SrFe4Sb12 (space group Im-3) | DFT-PBE | V/N 23.0 Å^3/atom
Na2ScTe2F (space group No. 65) | DFT-PBE | V/N 26.0 Å^3/atom
Ce3ZrO8 (space group No. 123), initial symmetry P-4m2 | DFT-HSE06 | calculated smallest valence-to-conduction band gap at the same k-point 3.669 eV
BaMg2P2 (space group P-3m1) | MACE-MPA-0 (machine-learned potential) | stiffness matrix element C44 45.81 GPa | Poisson's ratio from the Hill-averaged bulk and shear moduli 0.229 | v_L (polycrystal) 5.810 km/s | polycrystalline transverse sound velocity 3.443 km/s | Debye temperature from elastic constants 388.5 K
ZrBr4 (space group No. 13), (001) in-plane biaxial strain of +3%, no out-of-plane cell relaxation | DFT (LDA) (remark: doubtful) | m_h* (harmonic average over directions) 1.231 m0
Na2LiClBr2 (space group No. 156), -1% isotropic strain within the (0001) plane | PET-OMat-S (machine-learned potential) | V/N 23.5 Å^3/atom
GeSnO3 (space group No. 38) | DFT-PBE | electron effective mass 0.36 m0
diamond cubic Sn, at p = 3 GPa | AM05 (remark: doubtful) | density of states within about 0.2 eV of the Fermi energy 0.056 states/eV per atom